First-principles data

Compound & Functional & Remark & Result \\
\hline
MgF$_2$(100) (P4$_2$/mnm) deposited on Mo(110) (Im$\bar{3}$m) & r2SCAN+rVV10 & an idealized interface; this method failed its lab check & ion-relaxed inverse interfacial capacitance C$_i$⁻¹ -2.0 m²/F; relaxed-ion equivalent oxide thickness change ΔEOT -0.7 Å \\
TaS$_2$(0001) (P6$_3$/mmc) deposited on YAg(111) (Pm$\bar{3}$m) & r2SCAN+rVV10 & - & ideal work of separation 2.46 J/m^2; minimum interfacial distance 2.57 Å; contact potential difference V$_{CPD}$ 3.48 eV \\
W$_2$C(010) (Pbcn) deposited on SiO$_2$(10$\bar{1}$0) (P3$_2$21) & r2SCAN+rVV10 & - & minimum interfacial distance 1.82 Å \\
SrMg(100) (Pm$\bar{3}$m) on top of Ga$_2$AsP(100) (P$\bar{4}$m2) [zincblende (110)] & r2SCAN+rVV10 with HSE06 band edges & this method failed a lab check: a barrier's change between two metals on one substrate & Schottky barrier height for electrons 0.95 eV; Schottky barrier height for holes 0.81 eV \\
Zn$_3$P$_2$(100) (P4$_2$/nmc)/TmNiSb(110) (F$\bar{4}$3m) heterostructure & r2SCAN+rVV10 with HSE06 band edges & 4f levels left out & ΔE$_v$ (Zn$_3$P$_2$ relative to TmNiSb) -0.34 eV; ΔE$_c$ (Zn$_3$P$_2$ relative to TmNiSb) 0.45 eV \\
1L GeS supported on Sn(100) & r2SCAN+rVV10 & - & unrelaxed work of separation W$_{sep}$ 0.468 J/m^2; interlayer distance 3.111 Å; work function Φ of the contact 4.227 eV; change in E$_{vac}$ after adding the 2D layer 0.106 eV \\
MnIr(112) (P4/mmm) deposited on WSi$_2$(001) (I4/mmm) & r2SCAN+rVV10 & - & ideal work of separation 4.54 J/m^2; minimum interfacial distance 2.30 Å; contact potential difference V$_{CPD}$ -0.27 eV \\
Ru$_2$Si(001) (Pnma) deposited on NdPO$_4$(010) (P2$_1$/c) & r2SCAN+rVV10 & this method failed a lab check: work of separation & ideal work of separation 0.75 J/m^2 \\
PaN(110) (Fm$\bar{3}$m) deposited on CrN(100) (Fm$\bar{3}$m) & r2SCAN+rVV10 & this method failed a lab check: work of separation & ideal work of separation 2.71 J/m^2 \\
C2/m In2Si2O7(010) on P63/mmc SrCuAs(0001) & r2SCAN+rVV10 & - & ideal work of separation 2.41 J/m^2; minimum interfacial distance 2.27 Å; interface dipole potential 3.37 eV \\
BN(100) (F$\bar{4}$3m) deposited on Rb$_2$HgO$_2$(001) (I4/mmm) & r2SCAN+rVV10 & - & ideal work of separation 0.71 J/m^2; minimum interfacial distance 1.40 Å; interface dipole potential 3.32 eV \\
Fm-3m VH2(110) on P-3m1 Ag2F(01-11) & r2SCAN+rVV10 & - & ideal work of separation 1.89 J/m^2; minimum interfacial distance 1.98 Å; contact potential difference V$_{CPD}$ -0.80 eV \\